rev-vdW-DF2 predicts that the dissociation of adsorbed TaF5 into adsorbed TaF4 and F on the I-covered, Al-terminated Al3Ta(110) surface (2.9 I nm⁻²) (1.4 nm² cell) has a d_TS(Ta-F), breaking bond of 2.40 Å, a rigid-slab imaginary frequency at the first-order saddle point, given as a positive number of 65 cm-1, a Q_ads^TS (Bader, net) of -2.30 e and a zero-point energy correction to the forward activation energy of -0.01 eV.